## Fe1 Ir1 Mn1 Pd1 in I-4m2
PET-OMat-S (machine-learned potential) results
E$_f$: -0.04 eV/atom